- CsV(CO3)2 in R-3: r2SCAN volumetric mass density 3.58 g/cm^3, cohesive energy 5.67 eV per atom
- Rb₂O₉ in C2: r2SCAN volumetric mass density 2.67 g/cm^3, decomposition energy ΔEd (compound minus competing phases) 185 meV per atom, cohesive energy 2.80 eV per atom
- LiMn₂AgAs₂ in P4/nmm: r2SCAN calculated electronic band gap 0.59 eV
- Ba₂FeRuO₆ in P6̄m2: r2SCAN+U largest site-resolved magnetic moment 3.90 μ_B, magnetization 0.00 T
- ordered MnSe₀.₇₅S₀.₂₅ in R3m: PBE largest site-resolved magnetic moment 3.87 μ_B, magnetization 0.60 T
- KSiBO4 in P63: DD-r2SCANH excess of the smallest direct bandgap over the fundamental bandgap at the DD-r2SCANH level 0.08 eV
- Li₃V₂O₅ in P1̄: r2SCAN+U mean atomic volume 8.6 Å³/atom
- Fe₂Ni₂Pt in P4/m: PBE volumetric mass density 11.38 g/cm^3, decomposition energy ΔEd (compound minus competing phases) 11 meV per atom, cohesive energy 5.11 eV per atom, DOS at the Fermi level 0.72 per eV per atom
- MnCu₂BeAs in P4/nmm: r2SCAN+rVV10 largest site-resolved magnetic moment 3.73 μ_B, magnetization 0.00 T, magnitude of the spin polarization at the Fermi level 0.0 %, energy change from FM to the most stable non-FM ordering -96 meV per magnetic atom
- Mn₂IBrCl₂ in R3m: r2SCAN+U+rVV10 largest site-resolved magnetic moment 4.53 μ_B, magnetization 0.00 T, energy change from FM to the most stable non-FM ordering -1 meV per magnetic atom
- PbNi3O6 in P-31m: r2SCAN+U formation enthalpy -0.97 eV per atom
- Li₃V₅O₈ in P1: r2SCAN+U net magnetic moment μ 0.12 μB per atom
- Ba₂CoO₃I in Pmc2₁: r2SCAN+U+rVV10 net magnetic moment μ 0.00 μB per atom
- Li₅Fe₂O₇ in C2/c: r2SCAN+U mean atomic volume 8.3 Å³/atom
- Ba2EuCu3O6 in P4/mmm: r2SCAN largest site-resolved magnetic moment 6.07 μ_B, magnetization 0.00 T, magnitude of the spin polarization at the Fermi level 0.0 %, energy change from FM to the most stable non-FM ordering -116 meV per magnetic atom
- α-BiB₃O₆: r2SCAN average discharge voltage to a 1.5 V cutoff vs. Li metal 2.56 V, specific capacity Q for Li at potentials ≥ 1.5 V 238 mAh/g, volume change on Li uptake down to 1.5 V 7 %
- CaAl₂O₄ in P2/c: r2SCAN formation enthalpy -3.29 eV per atom [experimental value: CaAl2O4 (P21/c): formation enthalpy -2327 kJ/mol (298 K)]
- ErRuSn in P6̄2m: PBE formation enthalpy -0.52 eV per atom
- Ba2SeF2 in P-3m1: r2SCAN+rVV10 calculated electronic band gap 3.22 eV
- Ba₂P₂PoS₅ in P1̄: r2SCAN+rVV10 formation enthalpy -1.26 eV per atom
- ScCrF₆ in Imma: r2SCAN+U largest site-resolved magnetic moment 2.40 μ_B, magnetization 0.00 T, energy change from FM to the most stable non-FM ordering -3 meV per magnetic atom
- MgMn₂Fe₃O₈ in Cm: r2SCAN+U volumetric mass density 4.66 g/cm^3, decomposition energy ΔEd (compound minus competing phases) 53 meV per atom
- WFe₂ Laves phase: r2SCAN net magnetic moment μ 1.73 μB per atom
- CoFeO₂(OH)₂ in P2₁/c: Slack's formula on r2SCAN+U's elastic constants κL (Slack, 300 K) 18.7 W/m·K
- CaPdZn in Pnma: r2SCAN mean atomic volume 19.9 Å³/atom
- Te₁₈Cl₂ in C2: r2SCAN+D4 formation enthalpy -0.05 eV per atom
- LiVFeSi in F4̄3m: r2SCAN bulk modulus K 189 GPa
- K₂TcBr₆ in P2₁/c: a study of an altermagnet's splitting in HSE06 (with r2SCAN+rVV10's k-mesh correction) (remark: from a coarse k-mesh) mean AM spin splitting at the HSE06 level 0.011 eV
- CsTh2Te6 in Amm2: HSE06 mean atomic volume 38.5 Å³/atom
- Na₃MoCl₆ in P6₃/mcm: r2SCAN+rVV10 formation enthalpy -1.78 eV per atom
- Lu₃TlC in Pm3̄m: r2SCAN bulk modulus K 94 GPa
- La₅Mg in P6̄2m: r2SCAN net magnetic moment μ 0.00 μB per atom